DFT results

Σ3 (11-1)/(-1-15)[1-10] asymmetric tilt grain boundary of CsCl-structured NiAl by r2SCAN + Landauer transport (remark: this method missed its lab check on pure metals' clean boundaries) → specific resistance (resistance × area) 0.522 fΩ m², average electron reflection coefficient, incident from the (11-1) grain 37.8 %, average electron reflection coefficient, incident from the (-1-15) grain 32.3 %, Landauer conductance per unit cross-sectional area 0.6721 ×10¹⁵ S/m²
bare β-Si3N4(0001), C atom (bonded to 3 H and Al, and to Si of the surface; one of 2 alike) of intact adsorbed AlMe3, coverage 0.67 per nm² by r2SCAN+rVV10 (remark: the surface is metastable, as it has a lower form; at best metastable, as a reacted form is lower) → C-H bond length (min) 1.09 angstrom, longest C-H bond distance 1.12 angstrom, carbon–aluminum bond length 2.14 angstrom, adsorbate–substrate bond distance d(C–Si) 1.95 angstrom, height relative to the topmost heavy atom of the surface before adsorption 1.4 angstrom
bare GaAs(001)-c(4×4)α, reaction CBr4(g) → CBr3* + Br* (dissociative adsorption; CBr3 goes to the As atom and Br to the Ga atom) at the two atoms of one dimer (bare Ga and bare As), middle dimer of the dimer group, 1.28 nm² slab cell by r2SCAN+rVV10 → zero-point vibrational contribution to the activation energy out of the adsorbed precursor state -0.02 eV, ZPE contribution to the saddle-point energy relative to the separated reactants -0.01 eV, ΔZPE_ads before reaction 0.00 eV, ΔZPE of reaction (separated reactants → product) 0.01 eV
V- and N-doped o-HfO2 (Pca2₁), V on 6.25% of cation sites and N on 3.12% of anion sites, zero pressure, one Hf30V2O62N2 SQS by DFT (PBEsol) (remark: not checked against measurements) → mean optical dielectric constant 5.40
low-density a-InGaZnO4 (ρ = 4.75 g/cm³), O atom (bonded to 1 In and 2 Ga; 3.31 Å from the defect) at an O vacancy (charge 0; the missing O was bonded to 2 In and 1 Ga; nearest metals In at 1.5 Å, Ga at 1.9 Å, Zn at 3.0 Å, In at 3.1 Å and Ga at 3.4 Å) by DFT (r2SCAN) (remark: not checked against measurements; a learned potential made the glass; includes a lasting rearrangement of the glass; with the core hole its sign may differ) → initial-state O 1s core-level binding energy shift relative to the O average in the defect-free film -0.28 eV, initial-state O 1s core-level binding energy shift relative to the same atom in the defect-free structure -0.43 eV
slab model of the orthorhombic Pca21 Hf0.5Zr0.5O2 (001) surface (free-standing, 6 cation layers), slab with 1 H2O taken up per side in a 26 Å² cell, c as the polar axis, Hf planes alternating with Zr planes, positive/negative faces defined as cut by PBEsol on r2SCAN+rVV10 geometries (remark: not checked against measurements; the film left that phase as it relaxed, and what it became depends on the search; sensitive to the arrangement of H) → vacuum level offset ΔE_vac (positive polar face minus negative polar face) 0.51 eV
amorphous indium gallium zinc oxide with an atomic ratio of In:Ga:Zn = 3:1:2, O atom (bonded to 2 In and 1 Ga; 3.00 Å from the defect) at interstitial H (charge +1; as a hydroxyl; nearest metals Zn at 2.3 Å, Zn at 2.3 Å, In at 2.6 Å, In at 2.9 Å and In at 3.0 Å) by DFT (r2SCAN) (remark: not checked against measurements; a learned potential made the glass; without the cell's charged background, about 0.2 eV higher per unit of positive charge; with the core hole its sign may differ) → initial-state O 1s core-level binding energy shift relative to the O average in the defect-free film 0.20 eV, initial-state O 1s core-level binding energy shift relative to the same atom in the defect-free structure 0.18 eV
amorphous indium gallium zinc oxide with an atomic ratio of In:Ga:Zn = 2:1:2, O atom (bonded to 2 In and 2 Zn; 3.07 Å from the defect) at an O vacancy (charge 0; the missing O was bonded to 2 In and 2 Zn; nearest metals Zn at 1.8 Å, In at 1.9 Å, Zn at 2.2 Å, In at 2.5 Å and In at 2.9 Å) by DFT (r2SCAN) (remark: such values missed their lab check; a learned potential made the glass; it may ionize in a larger cell) → ¹⁷O quadrupolar coupling constant C_Q 3.09 MHz, asymmetry parameter η of the electric field gradient tensor 0.59
wurtzite GaN with 33.3% Sc on the cation sublattice, (0001) monodomain film, in-plane biaxial strain +1%, a single quasi-random Ga32Sc16N48 configuration by r2SCAN+rVV10 (remark: this method missed its lab check) → d33,f along the film normal 10.03 pm/V
gas-phase reaction SiMe3(O2CH) → SiHMe3 + CO2 by transition-state theory on ωB97M(2)//PBE0-D3(BJ) (remark: not checked against measurements) → log10 of the high-pressure-limit unimolecular rate constant k∞ in s⁻¹ at 200 °C -13.4, log10 of the high-pressure-limit unimolecular rate constant k∞ in s⁻¹ at 300 °C -8.8, log10 of the high-pressure-limit unimolecular rate constant k∞ in s⁻¹ at 400 °C -5.5
bare copper(111), reaction Ru(EtCp)2 → C14H17Ru* + H* (by C-H scission; Ru(EtCp)2 = bis(ethylcyclopentadienyl)ruthenium) at a full inhibitor layer of acetylacetone (enol) (bound by Hacac → C5H7O2* + ½ H2; 2.7 per nm²), less one molecule per cell,, A = 1.48 nm² per cell by r2SCAN+rVV10 (remark: the inhibitors move aside, over an unknown barrier) → Bader charge of the reacting Cu atom at the transition state 0.18 e, Bader charge of the reacting C atom at the transition state -0.34 e, Bader charge of the reacting H atom at the transition state -0.13 e
post-reaction complex of the abstraction MoO2Cl2 + H → MoO2Cl + HCl in the gas phase, multiplicity: doublet by ωB97M-V//ωB97X-D3(BJ) (remark: not checked against measurements) → enthalpy change from the free reactants at 298 K -78.3 kJ/mol
dried amorphous SiO2, with strained, exposed Si and 1.4 free OH per nm², Mo(CO)6 adsorbed, 1.45 nm² cell by optB88-vdW//r2SCAN+rVV10 (remark: not checked against measurements; one patch of a glass that a learned potential made; the slab has a lower form) → adsorption energy for molecular (undissociated) adsorption, negative if favorable -0.83 eV
amorphous indium gallium zinc oxide with an atomic ratio of In:Ga:Zn = 1:3:6, Ga atom (bonded to 4 O at 1.79 to 1.92 Å), quenched, defect-free, sample ID 2 by DFT (r2SCAN) (remark: such values missed their lab check; a learned potential made the glass) → C_Q(⁷¹Ga) -21.7 MHz, asymmetry parameter η of the electric field gradient tensor 0.88
free pair of neutral strontium and rhenium atoms, spin treatment: unrestricted, state: lowest found by scalar-relativistic CCSD(T) (remark: unlike r2SCAN's) → number of unpaired electrons (nα − nβ) at r = 2.6 Å 5
BBB adspecies on the Si-terminated (011) surface of IrSi (cell axes b < a < c) by r2SCAN+rVV10//rev-vdW-DF2 (remark: the same calculation in rev-vdW-DF2 missed its lab check) → formation energy w.r.t. BH3(g) + H2(g) -1.63 eV
diamond cubic silicon, C–Zn defect pair (C_Si–Zn_Si), charge 0, spin 1, about C3v symmetry, nucleus: Si with 4 Si at 2.35 to 2.37 Å, 2.35 Å from the atom with the most spin, mean of 6 alike by hybrid DFT (HSE06) (remark: the isotropic part lacks core polarization) → isotropic HFCC of ²⁹Si -3.98 MHz, b(²⁹Si) (A∥ = a + 2b) -2.61 MHz
first transition state in the aqueous cleavage of the Si-Si bond of Si(OH)3-SiH2CH3 (a cluster model of carbon-doped silicon) by OH⁻, 3 further explicit waters, etchant at 1 mol/L, associative path; at this point: Si-O forms by B3LYP-D4/C-PCM → length of the Si–Si bond to the leaving group 2.336 angstrom, modulus of the imaginary frequency ωi 140 cm⁻¹, length of the partially formed Si-O bond 2.419 angstrom, ∠(incoming group···central atom–leaving group) 78 degrees
gas-phase reaction Fe(CO)5 → Fe(CO)4 + CO by a collision-limit estimate on PBE0-D3(BJ) (remark: not checked against measurements; a ground state's spin is unsure) → log10 k∞ (s⁻¹), upper bound, 200 °C 2.3, log10 k∞ (s⁻¹), upper bound, 300 °C 5.3, log10 k∞ (s⁻¹), upper bound, 400 °C 7.4
dissociative attachment process e + TiH2F2 → H + TiHF2⁻ in the gas phase by B2GP-PLYP-D3(BJ)//ωB97X-D3(BJ) (remark: not checked against measurements) → reaction threshold energy from thermochemistry at 0 K 1.26 eV
bare Cu2O(111), ordered monolayer of the phosphonic acid C6H6F9O3P (R-PO(OH)2 → RPO3H* + H*, R = 1H,1H,2H,2H-perfluorohexyl, H* on a surface anion) by BEEF-vdW on rev-vdW-DF2 geometries (remark: not checked against measurements; a non-stoichiometric surface may be more stable; a small difference, which magnifies errors; at one density or more, a proton has passed between the heads, so the equation gives their average form; at one density or more, includes a rearrangement of the surface; at one density or more, protons moved, so the layer isn't quite the equation's product) → differential reaction energy per molecule from 1.61 to 2.15 molecules/nm² (negative = favorable) -2.4 eV
distorted, bare (100) slab of cubic TaN, In atom (in CH3In; bonded to C, and to Ta of the surface) of reacted InMe3 (split into CH3In (on Ta) and 2 × CH3 (on Ta)), adsorbate coverage of 0.65 per nm² by r2SCAN ΔSCF on r2SCAN+rVV10 geometries (remark: its lab check passed, but had no case like this; the thin slab distorts; the surface is metastable, as it has a lower form; the slab is probably too thin, so it may be 0.4 eV off; its calibration, in a metal, may not carry over; other products may be lower) → binding energy of the In 3d5/2 photoemission line (zero at the Fermi level, calibrated using one measured line) 445.14 eV
4H-SiC (P63mc), Gd on Si's site, 4H polytype, quasi-cubic (k) Si site, charge -1, no free-carrier scattering, 1e20 defects/cm³ by PBEsol (partly with r2SCAN force constants) + T-matrix and Boltzmann transport (remark: the same calculation in r2SCAN missed its lab check on dopants that give free carriers; the defect's scattering is probably a little low; from a small supercell, whose images affect the defect strongly) → mean phonon scattering rate at 2 THz due solely to defect-induced IFC changes 0.78 ns⁻¹, mean phonon scattering rate at 3 THz due solely to defect-induced IFC changes 5.2 ns⁻¹, mean phonon scattering rate at 4 THz due solely to defect-induced IFC changes 34 ns⁻¹, mean phonon scattering rate at 6 THz due solely to defect-induced IFC changes 270 ns⁻¹, mean phonon scattering rate at 8 THz due solely to defect-induced IFC changes 110 ns⁻¹, mean phonon scattering rate at 12 THz due solely to defect-induced IFC changes 50 ns⁻¹
InAs (F-43m) with Se on 6.25% of the As sites (1.1×10²¹ cm⁻³), periodic array of neutral dopants, at the undoped r2SCAN+rVV10 lattice, site symmetry -43m by DFT (r2SCAN) (remark: not checked against measurements) → interatomic distance from Se averaged over its first nearest neighbors (1NN) 2.732 angstrom, displacement Δr of Se relative to the host lattice site 0.00 angstrom, ⟨dNN⟩ of the replaced atom in the pure host 2.634 angstrom
wurtzite AlN co-doped with Ca (16.7% of cation sites) and Zr (16.7% of cation sites), (0001) monodomain film, in-plane biaxial strain -2%, a single quasi-random Al32Ca8Zr8N48 configuration by DFT (PBEsol) (remark: the same calculation in r2SCAN+rVV10 missed its lab check) → d33,f along the film normal 5.91 pm/V
gas-phase reaction CH3CH2CH3 → C2H5 + CH3 by optB88-vdW//PBE0-D3(BJ) → ΔHr(T = 298 K) 356.8 kJ/mol
YIrSi (No. 62), relaxed using the r2SCAN functional, b the shortest axis and c the longest by PBEsol + Boltzmann transport with a constant mean free path (remark: the same calculation in r2SCAN missed its lab check; the mean Hall coefficient's sign depends on the scattering that is assumed) → ordinary Hall coefficient for B ∥ a and ωcτ ≪ 1 at 295 K (RH < 0 for electrons) 2.42 ×10⁻¹⁰ m³/C, 295 K ordinary Hall coeff. (low field, B along b, − for electrons, + for holes) 1.20 ×10⁻¹⁰ m³/C, weak-field ordinary Hall constant at 295 K for a c-axis field (positive if hole-like) -5.47 ×10⁻¹⁰ m³/C, directional mean of the ordinary Hall coefficient for ωcτ ≪ 1 at 295 K (RH < 0 for electrons) -0.619 ×10⁻¹⁰ m³/C
gaseous C2F5Br, name: bromopentafluoroethane by CCSD(T)//ωB97X-D3(BJ) (remark: not checked against measurements) → adiabatic electron affinity (EA_a) 0.97 eV, vertical photodetachment energy of the anion 3.01 eV
hydroxylated m-HfO2(001), OH_br density = 7.6 nm⁻² (br = bridging), reaction O-H* + SiMe3(NMe2) → O-SiMe3* + HNMe2 (first ligand exchange), A = 1.06 nm² per surface cell by r2SCAN+rVV10 (remark: this method missed its lab check on barriers) → surface reaction barrier from the adsorbed reactant, E_act 0.71 eV, transition-state energy relative to the separated reactants -0.25 eV, barrier for the back reaction of the adsorbed products 1.24 eV, overall barrier height, largest energy difference between any state and a later, higher one, counting desorption 0.71 eV
clean (0001) face of Al2O3 in the alpha phase, Cl atom (in Cl4Nb; bonded to Nb; one of 2 alike) of reacted NbCl5 (split into Cl4Nb (on Al and O) and Cl (on Al)), adsorbate coverage of 0.73 per nm² by HSE06 ΔSCF on r2SCAN+rVV10 geometries (remark: not checked against measurements; other products may be lower) → Cl 2p3/2 BE shift (ref. average of the inequivalent Nb-bonded Cl atoms in NbCl5 gas) -2.24 eV
scandium-doped AlN, rocksalt phase, doping level 33.3% of cation sites, zero pressure, one Al32Sc16N48 SQS by HSE06 on r2SCAN+rVV10 geometries (remark: not checked against measurements) → valence band offset relative to the wurtzite phase (anion-aligned) 1.13 eV, conduction-band offset relative to the wurtzite phase, aligned at the anions -0.94 eV
bare hexagonal La2O3(0001), surface O atom (bonded to 4 La; 0.7 Å below the adsorbate-free surface's top heavy atom) beside reacted MeOH (split into CH3O (on La) and H (on La and O)), coverage 0.83 per nm² by r2SCAN on r2SCAN+rVV10 geometries (remark: other products may be lower; a little less sure, as it converged slowly) → Bader charge of O with the core hole (hole charge included) -0.84 e